According to r2SCAN with HSE06 band edges, AlAs(110) with a Ti2Cu3 overlayer (remark: this method failed its lab check) has an n-type Schottky barrier height of 0.62 eV and a p-type Schottky barrier height of 1.38 eV.

According to DFT-r2SCAN, GaRe on an a-Al2O3 substrate (remark: a learned potential made the glass) has a workfunction of the detached gate metal of 4.379 eV and a work of separation W_sep without relaxation of 0.716 J m⁻².

According to r2SCAN with HSE06 band edges, CdS(10-10) with a HfW2 overlayer (remark: this method failed its lab check) has an n-type Schottky barrier height of 0.28 eV and a p-type Schottky barrier height of 1.88 eV.

At the HSE06 + spin-orbit coupling level, In0.5625Al0.4375As/In0.875Al0.125P grown on InP(001) shows a conduction band step from In0.5625Al0.4375As to In0.875Al0.125P of 0.027 eV, a valence band step from In0.875Al0.125P to In0.5625Al0.4375As of 0.253 eV, a computed band gap of In0.5625Al0.4375As of 1.293 eV and a computed band gap of In0.875Al0.125P of 1.573 eV.

At the r2SCAN+rVV10 level, Fm-3m TaN(100) on F-43m HfPdSn(100) shows a shortest interatomic distance across the interface of 2.06 Å and an interface dipole Δ of -1.02 eV.

At the DFT-r2SCAN level, largely disordered Ni3Hf on amorphous ZrO2 with 2 O/nm² between them (remark: a learned potential made the glass) shows a workfunction of the detached gate metal of 4.178 eV and a work of separation W_sep without relaxation of 3.959 J m⁻².

At the r2SCAN+rVV10 level, Pd3Te2(110)/Ta2C(10-10) shows a work of separation (WoS) of 3.83 J m⁻², a shortest interatomic distance across the interface of 2.13 Å and a work function of Pd3Te2 minus that of Ta2C of 1.13 eV.

At the r2SCAN+rVV10 level, the Ni(111)/TiN(110) (rock salt type) interface shows an interfacial cleavage energy of 3.44 J m⁻², a work of adhesion (capped at twice the metal surface energy) of 3.44 J m⁻², an angle of contact of 67 degrees and a film–substrate separation of 1.91 Å.

At the r2SCAN+rVV10 with HSE06 band edges level, Ti(0001) deposited on InGaSb2(100) [zincblende (110)] (remark: this method failed a lab check: a barrier's change between two metals on one substrate) shows an n-type Schottky barrier height of -0.12 eV and a p-type Schottky barrier height of 0.23 eV.

At the r2SCAN+rVV10 level, the Pd(001)/Hf-terminated SrHfO3(010) (orthorhombic perovskite type) interface (remark: this method failed a lab check: a work of adhesion's change between two substrates) shows an interfacial cleavage energy of 1.50 J m⁻², a work of adhesion (capped at twice the metal surface energy) of 1.50 J m⁻² and an angle of contact of 107 degrees.

According to r2SCAN+rVV10, GaSb(110) on top of CuAlTe2(110) has a valence band step from CuAlTe2 to GaSb of 0.41 eV.

At the r2SCAN+rVV10 level, Ti2AlC(0001)/Sr2ZnN2(110) (remark: this method failed a lab check: work of separation) shows a work of separation (WoS) of 3.31 J m⁻².